Simulation summary

When interstitial F in Nb4N3 (space group I4/mmm) (another low site, F next to 6 Nb and 12 N, 2.07 Å from the nearest ideal Nb site) is calculated with DFT-r2SCAN, the vibrational energy ħω of F in the fixed host (lowest of three modes) is 20 meV, the vibrational energy ħω of F in the fixed host (middle of three modes) is 20 meV and the vibrational energy ħω of F in the fixed host (highest of three modes) is 27 meV.